formula  case  functional  remark  result
adsorbed XeF₂ on clean TiN(100)  coverage 0.86 per nm², reacted: split into Xe (on Ti) and 2 × F (on Ti), 2 Xe-F bonds opened  rev-vdW-DF2  -  shortest bond length between an F atom of the adsorbate and an Ti atom of the surface 1.83 Å
CF₄ on clean C54-TiSi₂(001)  coverage 0.64 × 10¹⁴ cm⁻², molecular state  r²SCAN+rVV10  the thin slab distorts; the surface is metastable, as it has a lower form  shortest bond length between an F atom of the adsorbate and an Ti atom of the surface 2.42 Å; largest change in C–F bond distance upon adsorption 0.035 Å
F₂ on the bare (101) surface of anatase TiO₂  coverage 0.86 × 10¹⁴ cm⁻², molecular state  r²SCAN+rVV10  at best metastable, as a reacted form is lower in r2SCAN+rVV10  shortest bond length between an F atom of the adsorbate and an Ti atom of the surface 2.35 Å; largest change in F–F bond distance upon adsorption 0.043 Å
CHF3 adsorbed on bare Ti(0001)  coverage 0.84 per nm², intact  r²SCAN+rVV10  the slab's magnetism is unchecked; the slab's magnetism is probably much exaggerated  shortest bond length between an F atom of the adsorbate and an Ti atom of the surface 2.58 Å; largest change in C–F bond distance upon adsorption 0.031 Å; largest change in C–H bond distance upon adsorption 0.001 Å